DFT results

octalithium plumbate (R-3); PBE; calculated density 4.17 g/cm3; E_hull (compound itself excluded from the hull) 4 meV atom⁻¹; cohesive energy per atom 4.00 eV/atom
Mn2MgLiS4 (Pc); r²SCAN; calculated density 2.62 g/cm3; cohesive energy per atom 3.88 eV/atom; electronic DOS g(EF) 0.42 per eV per atom